Calculated properties

α-magnesium dichloride (R-3m), ultrathin sheet, number of layers: 4 by DFT (LDA) → IP 8.22 eV
InGa2Al2As5(11-20) slab (R3m), 4.1-Å-thick slab by DFT-PBE → IP 5.35 eV